First-principles data

Q: What does r2SCAN+rVV10+SOC give for CsAgF6 (R-3) (remark: doubtful)?
A: The orientationally averaged effective hole mass (harmonic average) is 4.689 m₀.

Q: What does WC give for ScAgV2O7 (C2) (remark: doubtful: it includes the strain energy of another functional's geometry)?
A: The E_form is -2.33 eV per atom.

Task: estimate the PBEsol result for CaZnPH (P63mc).
Answer: length of lattice vector a 3.975 angstrom, unit cell dimension c 9.456 angstrom, density 3.527 g/cm³ and mean nearest-neighbour distance 2.036 angstrom

Q: What does TASK give for gallium(II) sulfide (R-3m) (uniaxial strain ∥ [11-20]: +1.2%) (remark: doubtful)?
A: The conduction-band effective mass is 0.53 m₀.

Q: What does PBEsol give for MnFeHfGe2 (I-4m2)?
A: The E_form is -0.36 eV per atom.

Task: estimate the PET-OMat-S (machine-learned potential) result for YCu4Ga (Cmmm).
Answer: min. optical phonon freq. at Γ (imag. as negative) 77.68 cm-1

Q: What does LDA give for Ba2YAgO4 (P4/mmm)?
A: The average volume per atom is 19.1 A^3/atom.

Task: estimate the r2SCAN+SOC result for MgZnSnAl2 (I4mm).
Answer: average volume per atom 20.4 A^3/atom

Q: What does PET-OMat-S (machine-learned potential) give for Pb2MgSbAs (Cmc21)?
A: The average volume per atom is 30.3 A^3/atom.

Task: estimate the r²SCAN result for ordered PbSnSe0.5S1.5 (Cmmm).
Answer: average volume per atom 26.3 A^3/atom

Q: What does rev-vdW-DF2 give for W3MoS8 (Imm2) (at 8 GPa) (remark: doubtful)?
A: The conduction-band effective mass is 0.45 m₀.

Q: What does r²SCAN give for La2Pt3In3 (Amm2)?
A: The E_form is -0.81 eV per atom.

Task: estimate the MS0 result for BiNi2F9 (P321) (remark: doubtful: it includes the strain energy of another functional's geometry).
Answer: E_form -1.97 eV per atom

Q: What does r²SCAN give for Y2Ru3Ag (R-3m)?
A: The average volume per atom is 18.4 A^3/atom.

Task: estimate the rev-vdW-DF2 result for LaIrGaSi (Cmcm).
Answer: average volume per atom 20.4 A^3/atom

Task: estimate the OFR2 result for Ag2TlFeS4 (I-4) (in the Ag2TlInS4 lattice).
Answer: net magnetization 0.58 μB/atom